{"formula": "m-ZrO₂", "case": "Ru substitutional on Zr (Ru_Zr), charge -3, spin 1/2, about C1 symmetry, nucleus: Zr with 7 O at 1.98 to 2.30 Å, 3.65 Å from the atom with the most spin", "xc": "r²SCAN on HSE06 geometries", "remark": "hardly checked against measurements for such a metal; this charge is never the stable one; the isotropic part lacks core polarization; in a test radical the isotropic part was over 25% off the all-electron value", "axial ⁹¹Zr hyperfine coupling b (A∥ = a + 2b) [MHz]": -0.50}